Simulation summary

At the r²SCAN+D3(BJ)-ATM level, BeCd<sub>4</sub>S<sub>2</sub>Se<sub>3</sub> (R3m) (remark: doubtful: it includes the strain energy of another functional's geometry) shows a formation energy per atom of -0.72 eV per atom.
According to MACE-MPA-0 (machine-learned potential), Hg<sub>2</sub>Zn<sub>2</sub>Se<sub>3</sub>Te (C2) has a formation energy per atom of -0.42 eV per atom.
At the RPA@r²SCAN level, LiBeZrAu (F-43m) shows a formation energy per atom of -0.23 eV per atom.
According to SevenNet-0 (machine-learned potential), W<sub>2</sub>CGe (R3m) has a formation energy per atom of -0.04 eV per atom.
According to PET-MAD-S 1.6 (machine-learned potential), AlInAsBi (Pmm2) has a formation energy per atom of -0.21 eV per atom.
According to MACE-MPA-0 (machine-learned potential), Mg2Ge4Te2SSe3 (Cm) has a formation energy per atom of -0.46 eV per atom.
According to vdW-DF2, HfAg5 (P4/mmm) has a formation energy per atom of 0.03 eV per atom.
According to PET-OMat-S (machine-learned potential), Mg<sub>2</sub>Co<sub>3</sub>In (Cmmm) has a formation energy per atom of 0.16 eV per atom.